Computed values

* silicon carbide [F-43m, cubic], sodium interstitial at the Si-core Lomer edge dislocation, Burgers vector 1/2⟨110⟩, line along ⟨110⟩, glide plane (001), core structure: 5/7 ring, one defect per 12.3 Å of line: dielectric-dependent r2SCAN hybrid on r2SCAN geometries (remark: the same calculation in r2SCAN missed its lab check in Si; the crystal between the cell's cores is strongly sheared) defect–dislocation binding energy for q = +1, positive for attraction 5.09 eV
* gallium arsenide [F-43m, cubic], As-site Sb at a perfect 60° dislocation with As core, Burgers vector 1/2⟨110⟩, line along ⟨110⟩, glide plane (111), core structure: glide set, with a 5/7 ring and a single period, one defect per 16.0 Å of line: HSE06 on r2SCAN geometries (remark: the same calculation in r2SCAN missed its lab check in Si) dislocation binding energy for a Fermi level 0.17 eV above the valence band maximum, positive if attractive 0.87 eV, dislocation binding energy for a Fermi level 1.08 eV above the valence band maximum, positive if attractive 0.38 eV